Computed values

BEEF-vdW predicts that H at an interstitial site (H_i) in Sc3Ni2In4 (P-6, no. 174) (remark: in a cell of 18 atoms) has an interstitial hydrogen binding energy of 0.48 eV and a volume change on inserting one H atom of 1.6 Å^3.
r2SCAN meta-GGA predicts that interstitial H in Ni3N (P6322) has an interstitial hydrogen binding energy of 0.02 eV, a volume change on inserting one H atom of 2.0 Å^3 and a ΔM_tot of the cell on adding one H atom of 0.00 Bohr magnetons.
r2SCAN meta-GGA gives interstitial H in MgZr4N5 (I4/m) an interstitial hydrogen binding energy of -1.54 eV, a volume change on inserting one H atom of 3.3 Å^3 and a ΔM_tot of the cell on adding one H atom of 0.00 Bohr magnetons.
r2SCAN meta-GGA predicts that interstitial H in Sc2GeN (P63/mmc) (remark: in a cell of 24 atoms) has an interstitial hydrogen binding energy of -0.19 eV and a volume change on inserting one H atom of 2.3 Å^3.
r2SCAN meta-GGA predicts that interstitial H in Fe8Pt (I4/mmm) has an interstitial hydrogen binding energy of -0.12 eV and a volume change on inserting one H atom of 2.9 Å^3.
r2SCAN meta-GGA predicts that H at an interstitial site (H_i) in ZrCuSiAs (P4/nmm, no. 129) has an interstitial hydrogen binding energy of -0.82 eV, a volume change on inserting one H atom of 4.0 Å^3 and a ΔM_tot of the cell on adding one H atom of 0.00 Bohr magnetons.
r2SCAN meta-GGA predicts that H at an interstitial site (H_i) in BaMn2P2 (I4/mmm, no. 139) (remark: may include the filling of a band) has an interstitial hydrogen binding energy of -0.97 eV.
r2SCAN meta-GGA predicts that H at an interstitial site (H_i) in TiW7 (Im-3m, no. 229) has an interstitial hydrogen binding energy of -0.25 eV, a volume change on inserting one H atom of 2.6 Å^3 and a ΔM_tot of the cell on adding one H atom of 0.00 Bohr magnetons.
r2SCAN meta-GGA gives interstitial H in MnFeCo6 (Amm2) an interstitial hydrogen binding energy of -0.52 eV and a volume change on inserting one H atom of 2.6 Å^3.
r2SCAN meta-GGA gives interstitial H in ScRhAl5 (P4/mmm) an interstitial hydrogen binding energy of -0.58 eV, a volume change on inserting one H atom of 3.0 Å^3 and a ΔM_tot of the cell on adding one H atom of 0.00 Bohr magnetons.
r2SCAN meta-GGA predicts that H at an interstitial site (H_i) in Ti5TaC3 (C2/m, no. 12) has an interstitial hydrogen binding energy of 0.73 eV, a volume change on inserting one H atom of 0.4 Å^3 and a ΔM_tot of the cell on adding one H atom of 0.00 Bohr magnetons.
r2SCAN meta-GGA gives H at an interstitial site (H_i) in Pd15Sb (P4/mmm, no. 123) an interstitial hydrogen binding energy of 0.17 eV, a volume change on inserting one H atom of 3.8 Å^3 and a ΔM_tot of the cell on adding one H atom of -1.14 Bohr magnetons.
r2SCAN meta-GGA predicts that H at an interstitial site (H_i) in Ruddlesden–Popper Ba3Zr2O7 (remark: may include the filling of a band) has an interstitial hydrogen binding energy of -2.11 eV.
r2SCAN meta-GGA gives H at an interstitial site (H_i) in Hf7SiO16 (P1, no. 1) an interstitial hydrogen binding energy of -2.13 eV, a volume change on inserting one H atom of 13.9 Å^3 and a ΔM_tot of the cell on adding one H atom of 1 Bohr magnetons.
r2SCAN meta-GGA gives interstitial H in Sc3Ru2Zn (P4/mmm) an interstitial hydrogen binding energy of 0.63 eV, a volume change on inserting one H atom of 3.5 Å^3 and a ΔM_tot of the cell on adding one H atom of 0.00 Bohr magnetons.
r2SCAN meta-GGA gives H at an interstitial site (H_i) in Ni3Cu (I4/mmm, no. 139) an interstitial hydrogen binding energy of -0.10 eV, a volume change on inserting one H atom of 2.2 Å^3, a ΔM_tot of the cell on adding one H atom of -0.44 Bohr magnetons and a decrease in total magnetic moment on adding one H atom of 0.44 Bohr magnetons.
r2SCAN meta-GGA predicts that H at an interstitial site (H_i) in pseudowollastonite-type SrSiO3 has an interstitial hydrogen binding energy of -2.21 eV, a volume change on inserting one H atom of 1.0 Å^3 and a ΔM_tot of the cell on adding one H atom of 1 Bohr magnetons.
r2SCAN meta-GGA gives H at an interstitial site (H_i) in DyPdGa (Pnma, no. 62) (remark: 4f moments left out) an interstitial hydrogen binding energy of 0.17 eV, a volume change on inserting one H atom of 2.5 Å^3 and a ΔM_tot of the cell on adding one H atom of 0.00 Bohr magnetons.
r2SCAN meta-GGA predicts that interstitial H in YPdPb (P-62m) has an interstitial hydrogen binding energy of 0.61 eV, a volume change on inserting one H atom of 1.7 Å^3 and a ΔM_tot of the cell on adding one H atom of 0.00 Bohr magnetons.
r2SCAN meta-GGA gives H at an interstitial site (H_i) in BaMg5Tl2 (Immm, no. 71) (remark: in a cell of 16 atoms) an interstitial hydrogen binding energy of 0.34 eV and a volume change on inserting one H atom of 0.7 Å^3.
r2SCAN meta-GGA predicts that H at an interstitial site (H_i) in ThSi2-type YSi2 (I41/amd, no. 141) has an interstitial hydrogen binding energy of -0.75 eV, a volume change on inserting one H atom of 2.9 Å^3 and a ΔM_tot of the cell on adding one H atom of 0.00 Bohr magnetons.
r2SCAN meta-GGA gives H at an interstitial site (H_i) in LaPdZn (Pnma, no. 62) an interstitial hydrogen binding energy of 0.23 eV, a volume change on inserting one H atom of 3.2 Å^3 and a ΔM_tot of the cell on adding one H atom of 0.00 Bohr magnetons.
r2SCAN meta-GGA predicts that H at an interstitial site (H_i) in SiO2 (I-42d, no. 122) (remark: in a cell of 18 atoms) has an interstitial hydrogen binding energy of -2.34 eV and a volume change on inserting one H atom of 7.0 Å^3.
r2SCAN meta-GGA gives H at an interstitial site (H_i) in Zr4AlC2 (Cmcm, no. 63) an interstitial hydrogen binding energy of 1.08 eV, a volume change on inserting one H atom of 1.1 Å^3 and a ΔM_tot of the cell on adding one H atom of 0.00 Bohr magnetons.
OFR2 predicts that interstitial H in Ti3Ni7 (C2/m) (remark: in a cell of 20 atoms) has an interstitial hydrogen binding energy of 0.02 eV and a volume change on inserting one H atom of 2.3 Å^3.
r2SCAN meta-GGA predicts that H at an interstitial site (H_i) in Mg3UN4 (P2/c, no. 13) has an interstitial hydrogen binding energy of -0.47 eV, a volume change on inserting one H atom of 4.3 Å^3 and a ΔM_tot of the cell on adding one H atom of 1 Bohr magnetons.
r2SCAN meta-GGA gives interstitial H in ScNi3As2 (C2/m) an interstitial hydrogen binding energy of 0.15 eV, a volume change on inserting one H atom of 2.0 Å^3 and a ΔM_tot of the cell on adding one H atom of 0.00 Bohr magnetons.
r2SCAN meta-GGA predicts that H at an interstitial site (H_i) in ScZrN (P-6m2, no. 187) has an interstitial hydrogen binding energy of 0.99 eV, a volume change on inserting one H atom of 4.2 Å^3 and a ΔM_tot of the cell on adding one H atom of 0.77 Bohr magnetons.
r2SCAN meta-GGA gives H at an interstitial site (H_i) in Sc3GeN2 (P63/mmc, no. 194) an interstitial hydrogen binding energy of -0.44 eV, a volume change on inserting one H atom of 1.2 Å^3 and a ΔM_tot of the cell on adding one H atom of 0.00 Bohr magnetons.
r2SCAN meta-GGA gives H at an interstitial site (H_i) in Pd2Al (Pnma, no. 62) an interstitial hydrogen binding energy of -0.42 eV, a volume change on inserting one H atom of 3.1 Å^3 and a ΔM_tot of the cell on adding one H atom of 0.00 Bohr magnetons.
r2SCAN meta-GGA gives H at an interstitial site (H_i) in NdCoGa (Pnma, no. 62) (remark: 4f moments left out) an interstitial hydrogen binding energy of 0.19 eV, a volume change on inserting one H atom of 1.8 Å^3 and a ΔM_tot of the cell on adding one H atom of 0.20 Bohr magnetons.
r2SCAN meta-GGA gives H at an interstitial site (H_i) in Co13Pt3 (P-6m2, no. 187) an interstitial hydrogen binding energy of -0.25 eV, a volume change on inserting one H atom of 1.4 Å^3, a ΔM_tot of the cell on adding one H atom of -0.32 Bohr magnetons and a decrease in total magnetic moment on adding one H atom of 0.32 Bohr magnetons.